## film of AlB2(0001) on Si3Ge(112) [diamond structure (110)]
r2SCAN+rVV10 with HSE06 band edges results
remark: this method failed a lab check: a barrier's change between two metals on one substrate
n-type Schottky barrier: 0.356 eV
p-type Schottky barrier: 0.469 eV

## Pd on Ga2AsSb(001)
r2SCAN with HSE06 band edges results
remark: this method failed a lab check: a barrier's change between two contacts on one III–V crystal; this method failed a lab check: a barrier's change between two nitrides or other such compounds on Si or Ge
n-type Schottky barrier: 0.218 eV
p-type Schottky barrier: 0.194 eV

## Pm-3m TiRu(100) on P-3m1 CaMg2Bi2(10-11)
r2SCAN+rVV10 with HSE06 band edges results
remark: this method failed a lab check: a barrier's change between two metals on one substrate
n-type Schottky barrier: 0.358 eV

## film of Co2FeGa(100) on tetragonal BaTiO3(100), lattice match 2
r2SCAN+rVV10 with HSE06 band edges results
remark: this method failed a lab check: a barrier's change between two metals on one substrate
n-type Schottky barrier: 0.420 eV
p-type Schottky barrier: 2.86 eV

## film of Pd2Si(0001) on hexagonal GaN(0001)A
r2SCAN+rVV10 with HSE06 band edges results
remark: this method failed a lab check: a barrier's change between two metals on one substrate
n-type Schottky barrier: 1.01 eV
p-type Schottky barrier: 2.19 eV

## film of ZrAl3(001) on BaSrTi2O6(110) [perovskite (100)]
r2SCAN+rVV10 with HSE06 band edges results
remark: this method failed a lab check: a barrier's change between two metals on one substrate
n-type Schottky barrier: 0.150 eV
p-type Schottky barrier: 3.16 eV

## P-62m Pt2Ge(10-10) on I41/amd ScVO4(101)
r2SCAN+rVV10 with HSE06 band edges results
remark: this method failed a lab check: a barrier's change between two metals on one substrate
n-type Schottky barrier: 0.960 eV
p-type Schottky barrier: 3.18 eV

## Pm-3n Mo3Si(110) on Fm-3m Na2Se(110)
r2SCAN+rVV10 with HSE06 band edges results
remark: this method failed a lab check: a barrier's change between two metals on one substrate
n-type Schottky barrier: 0.218 eV
p-type Schottky barrier: 2.73 eV

## film of Mg(0001) on KYS2(10-14), lattice match 3
r2SCAN+rVV10 with HSE06 band edges results
remark: this method failed a lab check: a barrier's change between two metals on one substrate
n-type Schottky barrier: 0.585 eV
p-type Schottky barrier: 2.67 eV

## I4/mmm ZrH2(112) on Pbca ZnSb(010)
r2SCAN+rVV10 with HSE06 band edges results
remark: this method failed a lab check: a barrier's change between two metals on one substrate
n-type Schottky barrier: 0.388 eV
p-type Schottky barrier: 0.276 eV

## film of MoP(10-11) on tetragonal PbTiO3(100)
r2SCAN+rVV10 with HSE06 band edges results
remark: this method failed a lab check: a barrier's change between two metals on one substrate
n-type Schottky barrier: 0.667 eV
p-type Schottky barrier: 2.19 eV

## film of Pt(111) on BaPdS2(110)
r2SCAN+rVV10 with HSE06 band edges results
remark: this method failed a lab check: a barrier's change between two metals on one substrate
n-type Schottky barrier: 0.00813 eV
p-type Schottky barrier: 1.19 eV

## film of In(101) on OsP2(010)
r2SCAN+rVV10 with HSE06 band edges results
remark: this method failed a lab check: a barrier's change between two metals on one substrate
n-type Schottky barrier: 0.0575 eV
p-type Schottky barrier: 1.32 eV

## Ir(001) on TiO2(101) (anatase structure)
r2SCAN+rVV10 with HSE06 band edges results
n-type Schottky barrier: 0.443 eV

## film of VN(100) on BaMg2Bi2(0001)
r2SCAN+rVV10 with HSE06 band edges results
remark: this method failed a lab check: a barrier's change between two metals on one substrate
n-type Schottky barrier: 0.633 eV

## film of Pt(100) on ZrOS(100), lattice match 3
r2SCAN+rVV10 with HSE06 band edges results
remark: this method failed a lab check: a barrier's change between two metals on one substrate
n-type Schottky barrier: 1.77 eV
p-type Schottky barrier: 1.71 eV

## film of TiAl(101) on CaO(100)
r2SCAN+rVV10 with HSE06 band edges results
remark: this method failed a lab check: a barrier's change between two metals on one substrate
n-type Schottky barrier: 1.68 eV
p-type Schottky barrier: 3.64 eV

## P63/mcm Zr5Si3(10-10) on P4/nmm LaOCl(001)
r2SCAN+rVV10 with HSE06 band edges results
remark: this method failed a lab check: a barrier's change between two metals on one substrate
n-type Schottky barrier: 0.844 eV
p-type Schottky barrier: 4.76 eV

## Mo/InAlP2(001) stack
r2SCAN with HSE06 band edges results
remark: this method failed a lab check: a barrier's change between two contacts on one III–V crystal; this method failed a lab check: a barrier's change between two nitrides or other such compounds on Si or Ge
n-type Schottky barrier: 1.06 eV
p-type Schottky barrier: 1.17 eV

## Cu(111) on Y2SiO5(001) (X2 oxyorthosilicate structure)
r2SCAN+rVV10 with HSE06 band edges results
n-type Schottky barrier: 3.44 eV

## film of 1T'-MoTe2(001) on Ca3BiN(110)
r2SCAN+rVV10 with HSE06 band edges results
remark: this method failed a lab check: a barrier's change between two metals on one substrate
n-type Schottky barrier: 1.15 eV

## Mg/Cd2SeTe(001) stack
r2SCAN with HSE06 band edges results
remark: this method failed a lab check: a barrier's change between two contacts on one III–V crystal; this method failed a lab check: a barrier's change between two nitrides or other such compounds on Si or Ge
n-type Schottky barrier: -0.352 eV
p-type Schottky barrier: 1.45 eV

## Pm-3m ScPt3(110) on Fm-3m Na2O(110), fit 4
r2SCAN+rVV10 with HSE06 band edges results
remark: this method failed a lab check: a barrier's change between two metals on one substrate
n-type Schottky barrier: 1.08 eV
p-type Schottky barrier: 2.52 eV

## P63/mmc Sr(10-10) on P-3m1 CaMg2Bi2(0001), fit 2
r2SCAN+rVV10 with HSE06 band edges results
remark: this method failed a lab check: a barrier's change between two metals on one substrate
n-type Schottky barrier: 0.00666 eV